Simulation summary

PdPtS4 (Fdd2) | HSE06 hybrid DFT (remark: doubtful: it includes the strain energy of another functional's geometry) | mixing enthalpy with respect to Pnnm PtS2 and Pnnm PdS2 16.6 meV per atom